TiBeO3 (Fddd, #70) | r2SCAN meta-GGA | energy of formation: -3.0 eV per atom
Tl2PbMgTe4 (I-42m) | HSE06 hybrid DFT | energy of formation: -0.4 eV per atom
CsCoO2 (Fmmm) | r2SCAN+U | energy of formation: -1.4 eV per atom
La(OH)3·H2O (Pm, #6) | r2SCAN+rVV10 | energy of formation: -1.8 eV per atom
PuF4 (Fmm2) | r2SCAN meta-GGA | energy of formation: -3.9 eV per atom [experiment: PuF4 (C2/c): formation enthalpy = -424 kcal/mol (298 K)]
RhMnTlSe3 (R3m, #160) | r2SCAN meta-GGA | energy of formation: -0.6 eV per atom
PrNa3O3 (P63/mmc, #194) | r2SCAN meta-GGA | energy of formation: -2.0 eV per atom
LuTlS2 (R3m, #160) | r2SCAN+rVV10 | energy of formation: -1.7 eV per atom
VTlCl3 (Pnma, #62) | r2SCAN+U | energy of formation: -1.5 eV per atom
β-Na3AlF6 (Fm-3m) | DFT (PBE) | energy of formation: -3.1 eV per atom [experiment: Na3AlF6 (monoclinic, P21/c): formation enthalpy = -3312.1 kJ/mol, or -3.4328 eV/atom (298 K)]
ordered Rb0.5Li0.5F (C2/c, #15) | r2SCAN0 | energy of formation: -3.1 eV per atom
U4Li2O13 (I4/mmm, #139) | r2SCAN+U | energy of formation: -3.0 eV per atom
BaPb3 (Pm-3m), no spin | r2SCAN+rVV10 | energy of formation: -0.5 eV per atom [experiment: BaPb3 (R-3m): formation enthalpy = -176 kJ/mol, or -0.456 eV/atom]
Be2BO3F (R-3c, #167) | DFT (PBE) | energy of formation: -2.8 eV per atom
Be5B2C2 (P3m1, #156) | r2SCAN+rVV10 | energy of formation: -0.1 eV per atom
Ca2Ni2B (C2/c) | r2SCAN meta-GGA | energy of formation: -0.1 eV per atom
GeO2 (Cmcm, #63) | HSE06 hybrid DFT | energy of formation: -1.6 eV per atom [experiment: GeO2 (phase not stated): formation enthalpy = -551 kJ/mol (298 K)]
Sr2Cs3Cl7 (I4/mmm, #139) | r2SCAN0 | energy of formation: -2.6 eV per atom
LiCr2O4 (C2/m) | r2SCAN meta-GGA | energy of formation: -2.3 eV per atom
CrWF6 (Fm-3m) | r2SCAN+U | energy of formation: -2.7 eV per atom
Al2NiScY (C2/m, #12) | r2SCAN meta-GGA | energy of formation: -0.5 eV per atom
GaZn2CuTe4 (I-42m, #121) | r2SCAN+rVV10 | energy of formation: -0.4 eV per atom
HgLuKTe3 (Cmcm, #63) | r2SCAN meta-GGA | energy of formation: -1.1 eV per atom
CoNiNaF6 (R3, #146) | r2SCAN meta-GGA | energy of formation: -2.4 eV per atom